* MgCdZn4O6 (P3), +1.5% biaxial strain in the (0001) plane: GW (G₀W₀@r2SCAN) computed minimum direct band gap 2.515 eV
* rhombohedral Ga2B2P3Sb (R3m), using the Al2B2P3Sb cell parameters: v2-sregTM computed minimum direct band gap 0.671 eV
* rhombohedral CBrN (R3m), using the CIN cell parameters: HSE06+D3 computed minimum direct band gap 6.941 eV, G_VRH 2.08 GPa, E_Hill 4.84 GPa, elastic stiffness c11 2.42 GPa, elastic stiffness c12 0.30 GPa, elastic stiffness c13 -0.76 GPa
* triclinic ordered PtSe0.125S0.875 (P1), -0.8% uniaxial strain parallel to [010]: HSE06 computed minimum direct band gap 1.272 eV, E_strain 0.526 meV per atom, stress along the uniaxial loading direction (positive for tension) -1.176 GPa
* tetragonal SrZrO3, at a pressure of 3 GPa: LDA computed minimum direct band gap 3.713 eV
* tetragonal ZnTiO3 (I4/mcm): WC computed minimum direct band gap 1.574 eV; vs experiment: ZnTiO3 (R-3): band gap = 3.1 eV
* rhombohedral PtZr3S6Se2 (R-3m): HSE06 computed minimum direct band gap 1.164 eV
* Ba2SnTiO6 (Fm-3m), -3% uniaxial strain along [110]: GW (G₀W₀@PBE) computed minimum direct band gap 4.839 eV